Computed values

Calculations on a substitutional Zn impurity at the Ga site (Zn_Ga) (site 2 of 4) in InGa4PAs4 (Cm, monoclinic) (25% Zn substitution) with PBE yield an a-axis length of 13.53 Å, a length of lattice vector b of 4.051 Å, a c-axis lattice parameter of 10.04 Å, an average of the 4 shortest interatomic distances from the doping site of 2.440 Å and a relative change in volume per atom of -0.774 %.
With HSEsol, we obtain for a neutral Si vacancy (V_Si) (site 2 of 2) in HfZrSi2O8 (I-4m2, tetragonal) (36-atom simulation cell) a computed largest spacing between adjacent energy levels near the Fermi level of 3.633 eV, a computed energy gap between occupied and unoccupied states of 0.052 eV, a total magnetization of the cell of 4 Bohr magnetons and a maximum spin magnetic moment on a single atom of 0.792 Bohr magnetons.
Calculations on Hf2ZrTi3H6 (Pm, monoclinic) with revPBE (remark: doubtful: it includes the strain energy of another functional's geometry) yield a mixing energy relative to ZrTiH2 and HfTiH2 in the Pm structure of 1.548 meV/atom.
With PBEsol, we obtain for the (001) surface of ZrGaH3 (Cmcm, orthorhombic) (t_film = 5.5 Å) a z_max − z_min of the slab's atomic positions of 4.669 Å and a separation of the closest pair of atoms of 1.977 Å.